First-principles data

r²SCAN+rVV10 gives the etch step *NbBr2 + *Br → NbBr3(g) (the Nb is an adatom, and takes Br from the terrace) on Nb(110) with 0.8 Br per nm² on its terrace (1.23 nm² cell) a Bader charge of the reacting Nb at the TS of 0.43 e and a Bader charge of the reacting Br at the TS of -0.66 e.